Relaxed structures from a DFT study of a Mo vacancy near the interface of amorphous SiO2 on monolayer MoS2

They can include metastable forms and reference structures, such as a clean host or a free molecule. Learned potentials proposed many of the starting structures, and made any amorphous part.

A periodic cell (H8Mo15O86S32Si41, net moment 2 μB), relaxed in HSE06+D3(BJ):
182
Lattice="12.6898 0 0 0 10.9897 0 0 0 22.2049" pbc="T T T"
S 3.788 0.039 1.546
S 5.41 2.826 1.529
S 3.873 5.582 1.529
S 7.005 5.6 1.548
S 0.642 0.067 1.574
S 6.974 0.101 1.555
S 10.149 0.133 1.57
S 2.244 2.825 1.601
S 8.587 2.853 1.565
S 11.785 2.901 1.619
S 10.127 5.623 1.606
S 5.39 8.329 1.558
S 8.559 8.373 1.557
S 11.694 8.369 1.612
S 0.567 5.637 1.71
S 2.193 8.249 1.665
Mo 0.676 1.883 3.119
Mo 3.841 1.883 3.065
Mo 6.986 1.934 3.09
Mo 10.16 1.955 3.118
Mo 5.403 4.668 3.053
Mo 8.549 4.679 3.11
Mo 3.856 7.354 3.131
Mo 6.987 7.436 3.084
Mo 10.094 7.463 3.132
Mo 2.217 10.142 3.127
Mo 5.388 10.169 3.091
Mo 8.55 10.19 3.099
Mo 11.711 10.206 3.123
Mo 11.684 4.766 3.177
Mo 0.527 7.429 3.194
S 2.229 2.924 4.494
S 3.806 0.091 4.639
S 6.965 0.11 4.632
S 10.116 0.126 4.64
S 5.383 2.847 4.61
S 11.777 2.879 4.638
S 3.779 5.569 4.568
S 6.952 5.598 4.624
S 5.422 8.338 4.616
S 0.644 0.078 4.667
S 8.562 2.848 4.65
S 10.05 5.632 4.672
S 2.215 8.287 4.67
S 8.518 8.373 4.653
S 11.645 8.414 4.684
S 0.383 5.727 4.834
H 4.819 8.796 6.844
H 11.778 6.478 6.972
O 11.243 1.306 7.107
O 4.639 9.601 7.332
H 10.842 0.521 7.484
O 11.032 3.905 7.668
O 11.147 6.567 7.699
H 10.286 8.271 7.678
O 9.733 9.068 7.71
O 0.705 2.692 7.9
Si 11.768 2.517 8.031
O 7.237 9.804 7.977
Si 5.707 10.076 8.44
Si 10.918 5.229 8.601
O 5.379 0.639 8.722
Si 8.468 9.04 8.711
O 3.169 2.101 8.856
O 8.069 7.535 9.136
Si 1.614 2.295 9.193
O 9.43 5.308 9.217
O 5.565 3.112 9.443
Si 4.628 1.812 9.515
O 6.718 5.355 9.485
O 11.462 2.19 9.605
O 0.99 0.877 9.746
O 12.067 5.106 9.731
Si 8.125 6.078 9.794
O 5.561 9.246 9.813
O 8.798 9.826 10.078
O 4.152 5.137 10.248
O 1.372 3.43 10.34
Si 5.619 4.484 10.281
Si 12.212 1.023 10.444
O 1.729 6.016 10.417
O 11.254 10.712 10.416
Si 0.651 4.842 10.677
O 3.735 7.633 10.728
Si 3.206 6.165 11.038
Si 4.594 8.927 11.043
Si 9.748 10.673 11.029
O 9.177 1.206 11.126
O 4.463 1.534 11.1
O 3.541 10.127 11.281
O 8.203 6.022 11.411
O 5.935 4.331 11.87
O 12.511 1.426 11.982
O 10.639 5.947 11.99
Si 3.812 0.486 12.132
O 9.242 3.625 12.195
O 0.255 4.963 12.26
O 5.542 8.748 12.348
O 7.069 2.127 12.425
Si 8.688 2.115 12.375
Si 9.236 5.247 12.368
O 0.825 10.036 12.508
O 9.754 10.045 12.527
O 3.182 5.91 12.645
O 2.429 1.108 12.672
O 12.598 7.578 12.739
Si 0.904 0.628 12.877
Si 11.965 6.101 12.89
Si 6.144 3.283 13.071
O 4.834 0.067 13.317
Si 0.767 8.731 13.454
Si 5.84 9.805 13.541
O 7.358 10.317 13.553
O 9.15 1.295 13.712
O 4.755 2.761 13.724
O 2.274 8.167 13.689
Si 8.916 10.668 13.778
O 8.967 5.559 13.918
Si 2.841 6.684 14.021
O 6.957 3.904 14.336
O 0.485 0.84 14.411
O 11.497 5.962 14.437
O 1.674 5.948 14.895
O 4.204 6.789 14.897
O 5.563 9.074 14.94
O 0.139 9.241 14.87
Si 10 6.017 15.066
Si 4.168 2.826 15.237
O 2.909 3.797 15.241
O 9.437 10.051 15.157
O 9.42 7.451 15.521
Si 0.364 10.695 15.555
O 3.702 1.378 15.762
Si 4.872 7.923 15.828
Si 6.864 3.665 15.934
Si 1.881 4.772 15.992
O 5.294 3.423 16.246
O 10.024 4.995 16.313
Si 9.315 8.878 16.254
O 7.693 2.338 16.384
O 1.751 10.678 16.371
O 11.876 0.164 16.512
O 0.596 3.887 16.469
O 3.722 8.621 16.723
O 7.475 4.893 16.802
Si 2.772 0.794 16.942
O 5.998 7.358 16.863
O 7.914 9.105 17.061
O 10.57 8.905 17.249
O 2.508 5.407 17.347
O 9.704 1.089 17.54
Si 8.951 4.882 17.516
O 1.964 1.981 17.672
Si 11.249 0.795 17.847
Si 8.463 2.069 17.796
Si 0.703 2.992 17.843
Si 6.737 8.365 17.918
O 3.703 0.016 18.001
Si 3.912 9.405 18.128
O 12.062 2.154 18.196
O 9.06 3.488 18.319
O 9.255 6.094 18.509
O 5.505 9.266 18.519
H 6.872 0.776 18.73
O 0.039 8.495 18.704
Si 11.212 9.063 18.719
O 7.454 1.51 18.925
Si 2.176 5.218 18.937
O 1.075 4.015 19.039
O 11.312 10.664 19.026
O 2.778 8.826 19.118
O 7.484 7.775 19.22
H 4.06 4.149 19.49
O 1.563 6.557 19.561
Si 8.951 7.202 19.645
Si 1.364 8.156 19.59
O 10.173 8.276 19.697
O 3.525 4.894 19.763
O 8.86 6.578 21.123
O 0.988 8.703 21.055
H 8.048 6.146 21.394
H 1.588 8.529 21.787

A periodic cell (H8Mo15O86S32Si41, charge +1, net moment 1 μB), relaxed in HSE06+D3(BJ):
182
Lattice="12.6898 0 0 0 10.9897 0 0 0 22.2049" pbc="T T T"
S 0.75 0.038 1.58
S 3.925 0.046 1.589
S 7.105 0.087 1.59
S 10.266 0.082 1.586
S 5.538 2.828 1.595
S 8.696 2.82 1.585
S 11.855 2.847 1.598
S 7.138 5.584 1.571
S 10.241 5.59 1.586
S 0.642 5.658 1.616
S 8.685 8.343 1.571
S 11.804 8.344 1.594
S 5.563 8.351 1.57
S 4.002 5.621 1.708
S 2.352 8.276 1.673
S 2.342 3.16 2.159
Mo 0.658 1.791 3.149
Mo 7.122 1.913 3.135
Mo 10.266 1.913 3.129
Mo 5.622 4.668 3.141
Mo 8.686 4.655 3.127
Mo 11.79 4.7 3.144
Mo 0.644 7.396 3.146
Mo 7.124 7.418 3.116
Mo 10.232 7.42 3.128
Mo 5.532 10.152 3.139
Mo 8.68 10.155 3.122
Mo 11.837 10.151 3.138
Mo 4.037 1.806 3.151
Mo 4.05 7.457 3.159
Mo 2.337 10.159 3.158
S 2.34 3.115 4.215
S 3.981 5.611 4.57
S 0.733 0.038 4.721
S 3.94 0.048 4.708
S 7.118 0.085 4.674
S 10.244 0.076 4.655
S 5.552 2.827 4.693
S 8.701 2.823 4.678
S 11.84 2.854 4.659
S 7.148 5.599 4.689
S 10.215 5.594 4.674
S 0.588 5.655 4.725
S 2.337 8.272 4.661
S 5.598 8.346 4.692
S 8.674 8.336 4.67
S 11.789 8.344 4.683
O 11.172 1.365 7.105
H 11.9 6.664 7.22
H 4.383 8.548 7.43
O 4.551 9.489 7.382
H 10.784 0.586 7.51
O 10.997 3.962 7.655
O 11.093 6.631 7.739
H 10.208 8.274 7.685
O 9.642 9.061 7.668
O 0.659 2.728 7.876
O 7.16 9.808 7.949
Si 11.72 2.569 8.032
Si 5.637 10.073 8.44
O 5.296 0.65 8.604
Si 10.87 5.268 8.617
Si 8.393 9.053 8.695
O 3.116 2.129 8.811
O 7.992 7.552 9.135
Si 1.566 2.323 9.176
O 9.372 5.337 9.196
O 5.524 3.1 9.414
Si 4.575 1.808 9.462
O 6.666 5.355 9.469
O 11.421 2.236 9.6
O 0.935 0.906 9.715
O 12.034 5.137 9.723
Si 8.063 6.093 9.793
O 5.536 9.313 9.851
O 8.747 9.856 10.041
O 4.098 5.108 10.224
O 1.331 3.455 10.322
Si 5.572 4.47 10.264
Si 12.163 1.052 10.43
O 1.698 6.039 10.399
O 11.201 10.745 10.378
Si 0.617 4.869 10.674
O 3.752 7.613 10.652
O 4.416 1.477 11.032
Si 3.182 6.167 11.014
Si 9.698 10.694 11.004
O 9.128 1.227 11.106
Si 4.555 8.921 11.056
O 3.467 10.087 11.296
O 8.153 6.03 11.404
O 5.889 4.323 11.848
O 12.469 1.446 11.966
O 10.593 5.946 11.98
Si 3.76 0.469 12.104
O 9.188 3.635 12.187
O 0.22 4.987 12.252
O 7.02 2.127 12.416
Si 8.64 2.122 12.365
Si 9.187 5.255 12.366
O 5.487 8.73 12.365
O 0.765 10.052 12.489
O 9.708 10.055 12.494
O 2.386 1.117 12.634
O 3.162 5.944 12.622
O 12.539 7.596 12.73
Si 0.861 0.642 12.861
Si 11.917 6.115 12.884
Si 6.098 3.284 13.06
O 4.797 0.075 13.283
Si 0.714 8.749 13.439
Si 5.797 9.813 13.538
O 7.318 10.312 13.535
O 9.107 1.296 13.695
O 4.706 2.764 13.703
O 2.224 8.187 13.661
Si 8.876 10.668 13.758
O 8.92 5.572 13.914
Si 2.801 6.71 14.001
O 6.908 3.914 14.32
O 0.458 0.859 14.396
O 11.452 5.966 14.431
O 1.633 5.964 14.862
O 4.158 6.819 14.885
O 5.511 9.109 14.948
O 0.095 9.262 14.858
Si 9.956 6.022 15.062
O 9.404 10.05 15.134
Si 4.116 2.835 15.215
O 2.855 3.804 15.209
O 9.383 7.455 15.524
Si 0.321 10.716 15.542
O 3.653 1.387 15.743
Si 4.824 7.947 15.825
Si 6.809 3.681 15.92
Si 1.835 4.787 15.958
O 5.237 3.441 16.226
Si 9.282 8.889 16.242
O 9.975 4.997 16.308
O 7.635 2.353 16.376
O 0.547 3.911 16.446
O 1.699 10.693 16.372
O 11.827 0.191 16.49
O 3.672 8.636 16.727
O 7.421 4.908 16.79
Si 2.724 0.813 16.93
O 5.954 7.382 16.857
O 7.884 9.121 17.054
O 10.539 8.92 17.24
O 2.47 5.425 17.312
O 9.655 1.113 17.526
Si 8.896 4.892 17.505
O 1.918 2.006 17.653
Si 11.202 0.822 17.826
Si 8.406 2.082 17.784
Si 0.656 3.017 17.819
Si 6.698 8.391 17.906
O 3.657 0.041 17.993
Si 3.874 9.432 18.121
O 12.016 2.181 18.179
O 8.993 3.503 18.32
O 9.203 6.104 18.503
O 5.468 9.295 18.509
H 6.798 0.798 18.692
O 12.685 8.521 18.74
Si 11.168 9.092 18.712
O 7.401 1.509 18.912
Si 2.139 5.238 18.898
O 1.03 4.044 19.015
O 11.268 10.694 19.011
O 2.746 8.857 19.128
O 7.441 7.797 19.213
H 4.105 4.28 19.305
O 1.537 6.574 19.542
Si 8.911 7.226 19.624
Si 1.337 8.172 19.588
O 3.496 4.895 19.715
O 10.123 8.308 19.692
O 8.826 6.6 21.113
O 1.001 8.687 21.084
H 8.104 5.992 21.276
H 1.697 8.589 21.739

A periodic cell (H8Mo15O86S32Si41, charge -1, net moment 1 μB), relaxed in HSE06+D3(BJ):
182
Lattice="12.6898 0 0 0 10.9897 0 0 0 22.2049" pbc="T T T"
S 0.465 0.08 1.529
S 3.683 0.069 1.502
S 6.853 0.202 1.575
S 10.012 0.196 1.597
S 2.077 2.887 1.554
S 8.438 2.939 1.59
S 5.272 2.968 1.557
S 11.583 2.974 1.578
S 3.799 5.703 1.588
S 6.919 5.708 1.574
S 10.007 5.704 1.625
S 5.289 8.414 1.588
S 11.569 8.419 1.622
S 8.449 8.461 1.585
S 0.463 5.693 1.735
S 2.08 8.319 1.678
Mo 0.46 1.902 3.026
Mo 3.696 1.875 3.008
Mo 6.84 2.029 3.111
Mo 10.02 2.032 3.127
Mo 5.317 4.834 3.091
Mo 8.437 4.77 3.138
Mo 6.89 7.529 3.117
Mo 2.082 10.231 3.11
Mo 5.273 10.257 3.1
Mo 8.419 10.276 3.126
Mo 11.586 10.253 3.135
Mo 11.558 4.816 3.166
Mo 0.415 7.504 3.206
Mo 3.741 7.49 3.166
Mo 9.986 7.537 3.158
S 2.095 3.628 3.433
S 0.523 0.183 4.646
S 3.656 0.177 4.637
S 11.67 2.939 4.62
S 5.185 2.953 4.593
S 5.319 8.451 4.638
S 6.828 0.211 4.653
S 9.996 0.201 4.654
S 8.423 2.929 4.668
S 3.818 5.746 4.698
S 6.878 5.703 4.663
S 9.962 5.698 4.692
S 2.098 8.395 4.675
S 8.414 8.462 4.681
S 11.542 8.472 4.712
S 0.321 5.759 4.811
H 4.866 8.927 6.704
H 10.581 1.013 6.811
H 11.771 6.406 6.887
O 11.443 1.212 7.182
O 4.622 9.494 7.444
H 10.295 8.158 7.623
O 9.723 8.94 7.649
O 11.049 3.867 7.694
O 11.217 6.525 7.678
O 0.77 2.695 7.925
Si 11.834 2.502 8.038
O 7.257 9.756 7.965
Si 5.739 10.034 8.455
Si 10.967 5.212 8.597
O 5.432 0.611 8.717
Si 8.499 8.991 8.679
O 3.228 2.091 8.876
Si 1.674 2.287 9.211
O 9.486 5.314 9.237
O 8.069 7.519 9.19
Si 4.685 1.774 9.519
O 5.629 3.068 9.475
O 6.769 5.313 9.505
O 11.534 2.201 9.628
O 12.116 5.095 9.735
O 1.056 0.871 9.772
Si 8.166 6.056 9.812
O 5.64 9.282 9.882
O 8.871 9.815 10.018
Si 5.667 4.447 10.296
O 4.194 5.087 10.265
Si 12.266 1.014 10.444
O 1.438 3.425 10.361
O 1.78 6.011 10.429
O 11.318 10.699 10.438
Si 0.7 4.832 10.676
O 3.822 7.592 10.716
Si 3.262 6.138 11.037
Si 9.797 10.648 10.996
O 9.213 1.179 11.113
O 4.514 1.475 11.103
Si 4.649 8.898 11.067
O 3.567 10.07 11.323
O 8.243 5.985 11.433
O 5.979 4.303 11.889
O 12.56 1.413 11.992
O 10.682 5.918 12.005
Si 3.852 0.445 12.141
O 9.292 3.589 12.203
O 0.306 4.951 12.265
O 7.115 2.096 12.435
Si 8.735 2.079 12.367
Si 9.282 5.21 12.379
O 5.57 8.7 12.392
O 0.865 10.016 12.519
O 9.771 10.004 12.492
O 2.478 1.082 12.683
O 3.234 5.898 12.651
O 12.631 7.56 12.755
Si 0.949 0.611 12.88
Si 12.011 6.077 12.898
Si 6.192 3.25 13.082
O 4.876 0.039 13.332
Si 0.806 8.713 13.464
Si 5.877 9.776 13.563
O 7.396 10.284 13.565
O 9.202 1.252 13.7
O 4.802 2.729 13.736
O 2.311 8.145 13.702
Si 8.96 10.626 13.757
O 9.018 5.514 13.933
Si 2.887 6.664 14.027
O 7.005 3.868 14.349
O 0.537 0.823 14.418
O 11.547 5.929 14.448
O 1.726 5.923 14.905
O 4.249 6.773 14.907
O 0.178 9.224 14.88
O 5.601 9.064 14.973
Si 10.05 5.981 15.077
O 9.492 10.008 15.133
Si 4.214 2.796 15.246
O 2.957 3.771 15.251
O 9.469 7.415 15.527
Si 0.405 10.679 15.561
O 3.741 1.35 15.77
Si 4.911 7.903 15.847
Si 6.91 3.632 15.947
Si 1.933 4.748 16.003
Si 9.365 8.851 16.246
O 5.34 3.389 16.256
O 10.073 4.964 16.329
O 7.739 2.306 16.4
O 1.786 10.656 16.386
O 11.911 0.159 16.506
O 0.643 3.865 16.476
O 3.757 8.592 16.744
O 7.521 4.863 16.809
O 6.042 7.334 16.874
Si 2.811 0.769 16.953
O 7.96 9.083 17.046
O 10.62 8.891 17.239
O 2.558 5.377 17.36
Si 8.994 4.857 17.53
O 9.744 1.059 17.561
O 2.006 1.959 17.682
Si 8.505 2.042 17.816
Si 11.294 0.771 17.855
Si 0.745 2.971 17.851
Si 6.787 8.351 17.918
O 3.744 10.984 18.01
Si 3.955 9.383 18.145
O 12.104 2.134 18.2
O 9.104 3.462 18.33
O 9.291 6.074 18.514
O 5.555 9.256 18.514
O 0.096 8.465 18.674
Si 11.269 9.032 18.711
H 6.942 0.729 18.782
O 7.495 1.493 18.945
O 1.118 3.992 19.047
Si 2.221 5.194 18.953
O 11.373 10.634 19.022
O 2.823 8.81 19.137
O 7.537 7.774 19.218
H 4.045 4.061 19.611
O 1.613 6.54 19.558
Si 1.404 8.137 19.6
Si 8.994 7.184 19.655
O 10.229 8.246 19.681
O 3.563 4.867 19.785
O 0.984 8.694 21.037
O 8.898 6.56 21.122
H 8.062 6.271 21.493
H 1.51 8.518 21.829

A periodic cell (H8Mo15O86S32Si41, charge -4), relaxed in HSE06+D3(BJ):
182
Lattice="12.6898 0 0 0 10.9897 0 0 0 22.2049" pbc="T T T"
S 3.318 5.771 1.346
S 3.16 0.123 1.474
S 12.679 0.127 1.506
S 6.354 0.239 1.47
S 9.522 0.241 1.493
S 1.577 2.803 1.462
S 4.716 2.959 1.465
S 7.943 2.978 1.486
S 11.149 3.01 1.538
S 6.407 5.734 1.454
S 11.08 8.445 1.533
S 4.817 8.475 1.452
S 7.959 8.49 1.483
S 9.532 5.736 1.567
S 1.556 8.345 1.572
S 0.045 5.675 1.778
Mo 0.027 1.969 3.015
Mo 3.14 1.961 2.99
Mo 6.333 2.065 3.003
Mo 9.524 2.065 3.033
Mo 4.791 4.833 2.953
Mo 7.922 4.809 3.032
Mo 3.26 7.512 2.982
Mo 6.386 7.56 3.001
Mo 1.594 10.21 3.043
Mo 4.785 10.279 3
Mo 7.928 10.316 3.022
Mo 11.066 10.273 3.046
Mo 11.07 4.834 3.125
Mo 12.604 7.532 3.125
Mo 9.485 7.578 3.073
S 3.173 5.682 4.373
S 3.189 0.156 4.548
S 6.333 0.246 4.546
S 1.587 2.851 4.497
S 4.702 2.989 4.5
S 6.336 5.723 4.537
S 4.799 8.46 4.52
S 9.492 0.245 4.568
S 12.685 0.151 4.561
S 11.148 2.945 4.561
S 7.912 2.97 4.556
S 9.437 5.735 4.612
S 1.633 8.364 4.567
S 7.902 8.5 4.58
S 11.037 8.502 4.62
S 12.518 5.796 4.778
H 11.796 0.826 6.438
H 4.859 9.063 6.53
H 11.659 6.29 6.574
O 11.449 1.125 7.299
O 11.28 6.468 7.509
H 10.376 8.065 7.503
O 4.786 9.294 7.478
O 11.154 3.816 7.707
O 9.908 8.889 7.722
O 0.884 2.685 7.909
Si 11.947 2.455 8.007
O 7.417 9.774 8.001
Si 5.868 9.986 8.402
Si 11.084 5.22 8.491
O 5.527 0.569 8.651
Si 8.644 8.964 8.673
O 3.366 2.108 8.882
Si 1.802 2.294 9.17
O 9.621 5.312 9.222
O 8.139 7.503 9.18
Si 4.815 1.719 9.489
O 5.788 2.997 9.541
O 6.884 5.264 9.524
O 11.674 2.186 9.629
O 12.258 5.176 9.648
O 1.215 0.875 9.775
Si 8.286 6.034 9.768
O 5.748 9.3 9.878
O 9.025 9.754 10.05
O 1.558 3.448 10.312
Si 5.817 4.384 10.341
Si 12.416 1.007 10.427
O 4.323 4.98 10.368
O 1.947 6.022 10.427
O 11.482 10.679 10.454
Si 0.823 4.861 10.588
O 4.064 7.494 10.792
Si 9.955 10.618 10.989
O 9.366 1.151 11.112
O 4.641 1.362 11.07
Si 3.407 6.078 11.093
Si 4.827 8.852 11.08
O 8.361 5.979 11.399
O 3.689 9.96 11.401
O 6.164 4.266 11.94
O 0.028 1.392 11.987
O 10.803 5.933 11.953
Si 3.99 0.373 12.143
O 9.425 3.585 12.188
O 0.424 4.96 12.187
Si 9.408 5.215 12.331
O 7.272 2.049 12.442
Si 8.893 2.062 12.355
O 5.791 8.697 12.384
O 1.022 9.991 12.541
O 9.941 10 12.505
O 2.633 1.04 12.699
O 3.304 5.85 12.712
O 0.079 7.565 12.741
Si 12.14 6.079 12.83
Si 1.094 0.59 12.883
Si 6.371 3.201 13.125
O 5.034 0.013 13.338
Si 0.941 8.695 13.491
Si 6.059 9.767 13.566
O 7.566 10.307 13.579
O 9.381 1.258 13.698
O 4.972 2.715 13.788
O 2.427 8.099 13.769
Si 9.135 10.631 13.767
O 9.148 5.548 13.882
Si 3.036 6.631 14.101
O 0.67 0.811 14.417
O 7.226 3.758 14.394
O 11.699 5.91 14.381
O 4.455 6.758 14.881
O 0.298 9.226 14.894
Si 10.205 5.983 15.018
O 5.796 9.038 14.968
O 1.95 5.916 15.086
O 9.653 10.015 15.147
Si 4.404 2.763 15.312
O 3.168 3.763 15.367
O 9.672 7.426 15.491
Si 0.557 10.68 15.578
O 3.928 1.312 15.813
Si 5.117 7.872 15.849
Si 7.119 3.566 16.002
Si 2.185 4.74 16.186
O 10.239 4.917 16.221
O 5.552 3.334 16.299
Si 9.52 8.843 16.255
O 1.96 10.636 16.358
O 12.095 0.189 16.546
O 7.944 2.268 16.522
O 0.881 3.87 16.637
O 3.944 8.542 16.727
O 7.717 4.836 16.803
O 6.244 7.292 16.866
Si 2.996 0.71 16.992
O 8.105 9.048 17.028
O 10.757 8.92 17.255
Si 9.213 4.883 17.474
O 2.838 5.314 17.552
O 9.965 1.083 17.68
O 2.203 1.891 17.734
Si 11.513 0.76 17.936
Si 8.743 2.087 17.934
Si 0.989 2.935 17.992
Si 6.972 8.3 17.951
O 3.901 10.881 18.026
Si 4.116 9.284 18.168
O 12.331 2.108 18.301
O 9.381 3.531 18.331
O 9.531 6.194 18.304
O 0.26 8.414 18.548
O 5.7 9.132 18.549
Si 11.45 8.999 18.72
O 7.699 1.54 19.021
O 2.965 8.675 19.1
O 11.592 10.592 19.059
O 1.383 3.917 19.198
Si 2.419 5.185 19.152
O 7.765 7.743 19.225
O 1.621 6.499 19.606
Si 9.223 7.108 19.622
Si 1.502 8.107 19.587
O 10.423 8.217 19.699
H 7.847 1.611 19.965
O 3.751 4.961 20.004
O 9.104 6.131 20.84
O 1.021 8.814 20.913
H 3.751 5.148 20.959
H 9.306 6.16 21.801
H 1.299 8.624 21.842

A periodic cell (H8Mo15O86S32Si41, charge -2), relaxed in HSE06+D3(BJ):
182
Lattice="12.6898 0 0 0 10.9897 0 0 0 22.2049" pbc="T T T"
S 5.189 2.745 1.541
S 3.719 5.549 1.51
S 5.2 8.27 1.548
S 6.748 0.008 1.57
S 9.914 0.011 1.589
S 8.335 2.761 1.577
S 11.475 2.78 1.595
S 6.792 5.506 1.555
S 9.904 5.503 1.618
S 8.339 8.261 1.572
S 11.455 8.262 1.6
S 0.396 10.984 1.581
S 3.551 10.978 1.562
S 0.318 5.531 1.723
S 1.963 8.158 1.661
S 1.981 3.161 2.123
Mo 0.291 1.793 3.135
Mo 3.675 1.8 3.104
Mo 6.752 1.839 3.105
Mo 9.9 1.843 3.122
Mo 5.228 4.562 3.077
Mo 8.32 4.598 3.123
Mo 3.681 7.284 3.091
Mo 6.766 7.342 3.095
Mo 9.882 7.352 3.143
Mo 1.981 10.07 3.126
Mo 5.157 10.08 3.098
Mo 8.32 10.084 3.113
Mo 11.492 10.08 3.131
Mo 11.415 4.574 3.187
Mo 0.269 7.304 3.167
S 1.977 3.146 4.147
S 6.734 0.01 4.638
S 9.895 0.009 4.647
S 3.654 5.528 4.569
S 6.751 5.51 4.644
S 1.998 8.165 4.622
S 5.198 8.26 4.621
S 3.57 -0.001 4.655
S 11.465 2.744 4.681
S 5.184 2.762 4.652
S 8.315 2.753 4.657
S 9.835 5.519 4.69
S 8.299 8.264 4.658
S 11.435 8.291 4.689
S 0.405 10.976 4.681
S 0.199 5.587 4.789
H 10.912 1.018 6.522
H 11.709 6.383 6.75
H 4.863 8.929 6.665
O 11.093 1.194 7.449
H 10.258 8.113 7.541
O 4.638 9.368 7.496
O 11.21 6.556 7.574
O 9.704 8.908 7.599
O 11.031 3.909 7.696
O 0.694 2.659 7.845
O 7.263 9.804 7.95
Si 11.752 2.516 8.05
Si 5.74 10.056 8.425
Si 10.973 5.283 8.543
O 5.381 0.638 8.603
Si 8.504 9.022 8.641
O 3.207 2.151 8.774
Si 1.651 2.334 9.12
O 9.509 5.407 9.222
O 8.027 7.576 9.204
Si 4.655 1.8 9.425
O 5.623 3.082 9.432
O 6.793 5.322 9.487
O 11.567 2.296 9.673
O 12.144 5.223 9.669
O 1.076 0.934 9.762
Si 8.169 6.106 9.797
O 5.668 9.409 9.91
O 8.924 9.857 9.962
O 1.446 3.514 10.235
Si 5.684 4.454 10.264
O 4.209 5.092 10.254
Si 12.295 1.085 10.45
O 1.826 6.09 10.397
O 11.356 10.766 10.44
Si 0.727 4.918 10.594
O 3.935 7.599 10.706
O 4.468 1.474 11.004
Si 3.306 6.172 11.021
Si 9.821 10.7 10.952
O 9.226 1.227 11.078
Si 4.697 8.939 11.075
O 8.25 6.026 11.421
O 3.563 10.058 11.359
O 6.006 4.318 11.857
O 12.603 1.479 11.995
O 10.701 5.966 11.967
Si 3.864 0.472 12.1
O 9.311 3.638 12.183
O 0.335 5.008 12.189
Si 8.764 2.122 12.338
O 7.145 2.127 12.424
Si 9.303 5.261 12.357
O 5.624 8.754 12.398
O 9.778 10.048 12.447
O 0.887 10.064 12.507
O 3.25 5.931 12.636
O 2.511 1.116 12.688
O 12.655 7.611 12.72
Si 12.041 6.122 12.842
Si 0.978 0.656 12.877
Si 6.233 3.292 13.068
O 4.938 0.124 13.266
Si 0.834 8.753 13.441
Si 5.91 9.851 13.556
O 7.436 10.335 13.593
O 9.25 1.3 13.667
O 4.846 2.79 13.736
O 2.335 8.177 13.675
Si 9.006 10.675 13.732
O 9.066 5.573 13.915
Si 2.931 6.707 14.015
O 7.065 3.919 14.319
O 0.55 0.864 14.409
O 11.603 5.958 14.398
O 1.804 5.975 14.942
O 4.312 6.836 14.857
O 0.22 9.259 14.866
Si 10.115 6.032 15.048
O 5.572 9.174 14.968
O 9.582 10.059 15.091
Si 4.283 2.857 15.257
O 3.004 3.804 15.271
O 9.56 7.474 15.504
Si 0.487 10.709 15.548
O 3.861 1.405 15.8
Si 4.947 7.962 15.825
Si 6.976 3.712 15.924
Si 2.017 4.803 16.045
O 5.406 3.495 16.238
Si 9.42 8.915 16.217
O 10.148 5.015 16.299
O 1.915 10.68 16.279
O 7.778 2.38 16.396
O 0.717 3.941 16.522
O 12.058 0.182 16.564
O 3.779 8.584 16.749
O 7.604 4.944 16.769
O 6.111 7.399 16.811
Si 2.892 0.791 16.935
O 7.995 9.149 16.968
O 10.648 8.974 17.238
O 9.856 1.156 17.439
O 2.67 5.409 17.402
Si 9.07 4.92 17.505
O 2.04 1.957 17.644
Si 8.599 2.086 17.773
Si 11.372 0.841 17.853
Si 0.83 3.012 17.875
Si 6.843 8.418 17.873
O 3.772 10.983 18.012
Si 3.988 9.383 18.149
O 12.17 2.204 18.221
O 9.156 3.521 18.301
O 9.388 6.126 18.49
O 5.58 9.245 18.504
O 0.131 8.574 18.652
Si 11.296 9.121 18.711
O 7.718 1.31 18.873
Si 2.287 5.258 18.989
O 11.373 10.722 19.036
O 1.239 4.006 19.079
O 7.626 7.841 19.146
O 2.855 8.81 19.14
H 7.041 1.752 19.381
O 1.552 6.578 19.526
Si 9.058 7.231 19.626
Si 1.41 8.187 19.596
O 10.271 8.323 19.68
O 3.653 4.97 19.79
H 3.704 5.147 20.735
O 8.894 6.484 21.02
O 0.992 8.743 21.029
H 8.795 6.978 21.841
H 1.451 8.515 21.854
